B3LYP-D4/C-PCM with no outer waters run on aqueous-phase [Ru(C6H5O7)(OH)(H2O)2], octahedral, triplet, ligand bound by 1 alcohol O and 2 carboxyl O, protonated at carboxyl O; ligand, in any protonation state: citrate finished: O–H bond length for the most positively charged H = 0.974 Å, E_ZPE = 480.6 kJ mol⁻¹, number of atoms coordinated to Ru = 6
HISS + one-dimensional multiphonon theory with HSE06 coupling run on monoclinic hafnium(IV) oxide (P2_1/c, No. 14), copper–scandium complex (Cu(i)–Sc(Hf)), total magnetic moment 0 μB for q = 0 and 1 μB for q = -1, metastable configuration at q = 0 (remark: one charge is never the lowest (negative U); from an extrapolated curve; such values missed their lab check badly, and real capture can be far faster) finished: electron capture cross-section σ_n at 300 K via direct multiphonon emission, defect charge q = 0 before capture = 6.6e-15 cm²
r2SCAN run on antiferroelectric lead(II) zirconate, cerium substitutional on zirconium (Ce(Zr)) (remark: this charge state isn't settled) finished: r_min(Ce–O), charge state q = -3 = 2.25 Å, Δr(Ce) from the lattice site, q = -3 = 0.17 Å
r2SCAN+rVV10//rev-vdW-DF2 run on CH3N(ads) → CH3(ads) + N(ads) on Al/Cu-terminated θ-CuAl2(101) (remark: the same calculation in rev-vdW-DF2 missed its lab check) finished: reaction barrier measured from the adsorbed reactant = 2.05 eV
r2SCAN run on 4H-SiC (P63mc), Mg on Si's site next to a vacancy of C, 4H polytype, charge 0, Cs symmetry, local vibrational mode: the highest of 3, mostly of atoms other than the defect's Mg, in a phonon gap (remark: its lab check passed, but had no case like this) finished: Δω_harm (²⁴Mg → ²⁶Mg at the defect Mg) = -1.0 1/cm, Δν_harm (¹²C→¹³C, one C at 2.10 Å from defect Mg) = -14.4 1/cm
r2SCAN run on amorphous In-Zn oxide (In:Zn = 1:3), O atom (bonded to 1 In and 3 Zn; 3.70 Å from the defect) at an O vacancy holding two H (charge 0; as two H on metals; the missing O was bonded to 4 Zn; nearest metals Zn at 1.7 Å, Zn at 2.0 Å, Zn at 2.5 Å, Zn at 3.1 Å and Zn at 3.4 Å) (remark: not checked against measurements; a learned potential made the glass; includes a lasting rearrangement of the glass; with the core hole its sign may differ) finished: initial-state contribution to the O 1s binding energy shift from the average over O atoms in the defect-free film = -0.20 eV, initial-state contribution to the O 1s binding energy shift, referenced to the same atom with no defect present = -0.18 eV
r2SCAN+rVV10 run on hydroxylated (-111) surface of monoclinic ZrO2 with 4.5 bridging OH groups per nm², surface Zr atom (bonded to 6 O; 1.9 Å below the adsorbate-free surface's top heavy atom) beside the adsorbed product of the step O-H* + (O)2Zr(NMe2)2* → (O)3Zr(NMe2)* + HNMe2 (earlier: Zr(NMe2)4 binds at O-H and loses NMe2 as HNMe2, then the grafted group loses NMe2 as HNMe2 to another O-H), coverage 0.75 × 10¹⁴ cm⁻² (remark: the product may have lower forms) finished: length of the shortest zirconium–oxygen bond = 2.05 Å, largest bond length d(Zr–O) = 2.19 Å
RPBE on r2SCAN geometries run on excess La atom in non-crystalline Ru50Zr50, relaxed from the largest voids, site-averaged (remark: the same calculation in r2SCAN missed its lab check; a learned potential made the glass; single hops understate the barrier to diffusion) finished: energy barrier of the most facile single hop = 1.33 eV
PBEsol run on adsorbate-free GaN(10-10), band of the antisymmetric Si-C stretch of CH3 bonded to Si (mixed with the rock of CH3 bonded to Si; the higher in wavenumber of 2 such; 2 modes per cell) at the reacting site after the step SiMe3(NMe2) → SiMe3* + NMe2*, simulation cell of 1.0 nm² (remark: the product may have lower forms) finished: intensity-weighted mean harmonic frequency = 663 1/cm
HSE06 ΔSCF on r2SCAN+rVV10 geometries run on hydroxyl-covered α-Al2O3(1-102) bearing 4.1 bridging and 4.1 terminal OH per nm², C atom (bonded to 3 H and C; 1.6 Å above the adsorbate-free surface's top heavy atom) of intact adsorbed acetylacetone (enol), coverage 0.82 × 10¹⁴ cm⁻² (remark: not checked against measurements; at best metastable, as a reacted form is lower) finished: shift in carbon 1s binding energy from that of carbon bonded to 3 H and one C and lying 1.49 Å from its heavy neighbour in gaseous acetylacetone (Hacac) = -1.00 eV
PBEsol + Landauer transport run on Mo solute at the Cu Σ5(210)[001] STGB (fcc), on Cu sites, solute coverage 1.17 atoms/nm² (remark: the same calculation in r2SCAN missed its lab check on pure metals' clean boundaries; what a magnetic solute adds depends strongly on the functional; the functionals differ on the solute's moment; may not be converged; its magnetic state is unsure) finished: change in specific resistance relative to the clean grain boundary = 0.333 fΩ m², resistance–area product (RA) = 0.472 fΩ m², 1 − T̄ (T̄ = mean electron transmission probability) = 35.4 %, areal Landauer conductance = 0.7498 ×10¹⁵ S/m²
r2SCAN run on amorphous indium gallium zinc oxide with an atomic ratio of In:Ga:Zn = 3:1:1, O atom (neighbours Zn at 1.85 Å (which has 4 O), Zn at 1.95 Å (4 O), In at 2.15 Å (5 O); 2.55 Å from the defect) at interstitial H (charge -1; as H on metal; nearest metals Zn at 1.6 Å, In at 1.9 Å, In at 2.3 Å, Zn at 3.0 Å and Zn at 3.5 Å) (remark: such values missed their lab check; a learned potential made the glass; usually not the lowest form at this charge) finished: C_Q (e²qQ/h) of ¹⁷O = 4.68 MHz, EFG asymmetry parameter η = 0.34
HSE06-D3(BJ) on r2SCAN+rVV10 geometries run on one O atom on a suspended h-BN monolayer with a N-centred tetravacancy (the N and its three nearest neighbours removed) (remark: r2SCAN+rVV10 missed the one such barrier measured; bonds of the sheet break open; only between two bound sites, not for getting free; leaving the opening costs more; partly strain, at r2SCAN+rVV10's lattice constant) finished: E_a for sheet penetration from the landing site = 0.04 eV
ωB97M-V/SMD//B3LYP-D4 run on H3PO4-aided aqueous hydrolysis of Si-O in Si(CH2OH)(OH)2-OSiH3, a cluster model of a low-κ film or a silane monolayer, with 3 extra explicit water molecules and 1 M etchant, via an associative route other than the lowest route identified (remark: this method missed its lab check; a structure keeps a stray imaginary mode) finished: maximum Gibbs energy rise from the reactants or any minimum to a later transition state at 25 °C = 78.0 kJ mol⁻¹
RPBE//r2SCAN+rVV10 run on hydrogen-passivated Si(100)-2×1 surface with one H bonded to each dimer Si atom, reaction Si-H* + SiH2(NMe2)2 → Si-SiH2(NMe2)* + HNMe2 (ligand exchange on a hydrogen-ended surface), simulation cell of area 1.18 nm² (remark: not checked against measurements; the by-product is still bonded) finished: reaction energy ΔE from non-interacting reactants to adsorbed products, desorption not included = 1.30 eV
r2SCAN+rVV10 with HSE06 band edges run on aluminium antimonide, niobium substitutional on aluminum (Nb(Al)) (remark: such peaks were too low in GaN) finished: peak photon energy emitted if hole capture by the -1 charge state is radiative = 0.74 eV